According to PBEsol, RbNaCdTe2 (space group Cm) has an electron band mass of 0.17 m0.
At the PBEsol level, monoclinic Na6AsPS8 (space group Pm, monoclinic) ([001] axis strained uniaxially by -1%) (remark: doubtful) shows an electron band mass of 1.85 m0.
According to PBEsol, CsRbH2Cl4 (space group I422) has an electron band mass of 0.42 m0.
At the rVV10 level, C3H5As3O8 (space group Cmc21) (remark: doubtful) shows an electron band mass of 1.11 m0.